Simulation summary

hydroxylated (101) face of α-cristobalite SiO2 with 4.9 OH nm⁻² present as single silanols, band of the bend of OH bonded to Hf and Si (the lower in wavenumber of 2 such; one mode per cell) at the reacting site before the step Hf-O-H* + AlMe3 → Hf-O-AlMe2* + CH4 (earlier: HfCl4 binds at O-H and loses Cl as HCl, then H2O replaces the grafted group's Cl with OH, releasing HCl (three times)), 1.6 nm² cell / rev-vdW-DF2 (remark: such values missed their lab check in r2SCAN+rVV10; less sure, as it couples to atoms that were held) / harmonic vibrational wavenumber ν̃ 498 cm⁻¹